Task: estimate the revPBE result for TlI-type SnS (+2.4% uniaxial strain along [001]).
Answer: harmonic average of the effective mass of holes over crystal directions 0.138 m₀
Experiment gives unstrained SnS (orthorhombic, Pnma) a hole mass of 0.95 m_e (density-of-states).